Calculated properties

Nb3B2 (P4/mbm), (101) surface, 7.2 Å film by HSE06 hybrid DFT → near-Fermi-level density of states (DOS, window half-width ≈ 0.2 eV) 0.372 states/eV per atom
IrPt3 (P4/nmm, no. 129) by optB88-vdW → near-Fermi-level density of states (DOS, window half-width ≈ 0.2 eV) 1.431 states/eV per atom
PtAu3In2 (C2/m, no. 12), (100) surface, 6.3 Å film by r2SCAN meta-GGA → near-Fermi-level density of states (DOS, window half-width ≈ 0.2 eV) 0.306 states/eV per atom
FeCo4Ni4 (I4/mmm, no. 139) by DFT-LDA → near-Fermi-level density of states (DOS, window half-width ≈ 0.2 eV) 1.075 states/eV per atom, spin polarisation of the electronic states near the Fermi level -66.11 %, maximum site-projected spin moment 2.622 Bohr magnetons
Pt5Cu4 (I4/mmm), (110) surface, 11.4 Å film by r²SCAN+D3(BJ)-ATM → near-Fermi-level density of states (DOS, window half-width ≈ 0.2 eV) 0.886 states/eV per atom
Sc4Pd2Ag (R-3m, no. 166), (0001) surface, 14.8 Å film by GGA-PBEsol → near-Fermi-level density of states (DOS, window half-width ≈ 0.2 eV) 0.995 states/eV per atom
La6RuSn2 (P-62m, no. 189) by optB88-vdW → near-Fermi-level density of states (DOS, window half-width ≈ 0.2 eV) 1.179 states/eV per atom
Rh3Ga (Pm-3m, no. 221), (111) surface, 13.1 Å film by AM05 → near-Fermi-level density of states (DOS, window half-width ≈ 0.2 eV) 1.327 states/eV per atom
SrLaSi3 (Cmcm, no. 63) by MVS → near-Fermi-level density of states (DOS, window half-width ≈ 0.2 eV) 0.483 states/eV per atom
Ca2Ag6Zn (P-3m1, no. 164), (0001) surface, 12.1 Å film by HSE06 hybrid DFT (remark: doubtful) → near-Fermi-level density of states (DOS, window half-width ≈ 0.2 eV) 0.239 states/eV per atom
2H-TaS2 (P63/mmc), sheet, 4 layers by rev-vdW-DF2 (remark: doubtful: the average over energy may be far from the value at the Fermi level itself, and can even change the other way) → near-Fermi-level density of states (DOS, window half-width ≈ 0.2 eV) 0.791 states/eV per atom
ScAuGa (P6_3/mmc, no. 194), (11-20) surface, 6.6 Å film by DFT-LDA (remark: doubtful) → near-Fermi-level density of states (DOS, window half-width ≈ 0.2 eV) 0.902 states/eV per atom
Zr4CoPt (P4/mcc, no. 124), (101) surface, 4.1 Å film by HSE03 → near-Fermi-level density of states (DOS, window half-width ≈ 0.2 eV) 1.012 states/eV per atom
Nb2Cu, (001) slab, about 9 Å thick by v2-sregTM → near-Fermi-level density of states (DOS, window half-width ≈ 0.2 eV) 1.048 states/eV per atom
Co3Al2B2 (Cmmm, no. 65), (100) surface, 4.4 Å film by GGA-PBEsol → near-Fermi-level density of states (DOS, window half-width ≈ 0.2 eV) 0.924 states/eV per atom, spin polarisation of the electronic states near the Fermi level -21.40 %, maximum site-projected spin moment 1.166 Bohr magnetons
Ta4W3 (Cm) by r2SCAN meta-GGA → near-Fermi-level density of states (DOS, window half-width ≈ 0.2 eV) 0.747 states/eV per atom
CrRh5 (Cmmm), (010) surface, 5.6 Å film by GGA-PBEsol → near-Fermi-level density of states (DOS, window half-width ≈ 0.2 eV) 1.254 states/eV per atom, spin polarisation of the electronic states near the Fermi level 23.77 %, maximum site-projected spin moment 1.024 Bohr magnetons
Mg4Pt3 (R-3m), (0001) surface, 7.1 Å film by GGA-PBEsol (remark: doubtful) → near-Fermi-level density of states (DOS, window half-width ≈ 0.2 eV) 0.361 states/eV per atom
Ni3Cu4 (C2/m, no. 12) by PBEsol+SOC → near-Fermi-level density of states (DOS, window half-width ≈ 0.2 eV) 0.938 states/eV per atom, maximum site-projected spin moment 0.152 Bohr magnetons, magnitude of the largest atomic orbital magnetic moment 0.018 Bohr magnetons
Mn2Sn3O8 (C2/m, no. 12), (100) surface, 10.0 Å film by GGA-PBEsol → near-Fermi-level density of states (DOS, window half-width ≈ 0.2 eV) 0.043 states/eV per atom, spin polarisation of the electronic states near the Fermi level 96.69 %, maximum site-projected spin moment 4.140 Bohr magnetons
SbVS4 (P2/m, no. 10), isolated sheet, 1 layer by DFT-LDA (remark: doubtful) → near-Fermi-level density of states (DOS, window half-width ≈ 0.2 eV) 0.346 states/eV per atom
PtAu8 (I4/mmm, no. 139), (001) surface, 8.1 Å film by EV93 → near-Fermi-level density of states (DOS, window half-width ≈ 0.2 eV) 0.303 states/eV per atom
HfTa2TiSe8 (Cm, no. 8), isolated sheet, 1 layer by rVV10 → near-Fermi-level density of states (DOS, window half-width ≈ 0.2 eV) 0.506 states/eV per atom
γ-LiFeO2 (I41/amd), (001) surface, 6.1 Å film by DFT-LDA → near-Fermi-level density of states (DOS, window half-width ≈ 0.2 eV) 0.483 states/eV per atom, spin polarisation of the electronic states near the Fermi level -38.12 %, maximum site-projected spin moment 3.459 Bohr magnetons